First-principles data

1. Sc2Cu2Al2InSn (space group Cmmm), +2.25% biaxial strain in the (100) plane, other dimensions held: DFT-HSE06 calculated energy gap 0.00 eV
2. titanium dioxide (space group Fd$\bar{3}$m): r²SCAN+SOC calculated energy gap 3.75 eV; vs expt.: TiO2 (TiO2(B)): band gap 3.0 eV (n-type)
3. VPt$_2$S$_2$Se$_4$ (space group P3m1), NSP calculation: r²SCAN-L calculated energy gap 0.00 eV
4. KNbS$_3$ (space group Pm$\bar{3}$m): DFT-PBEsol calculated energy gap 0.00 eV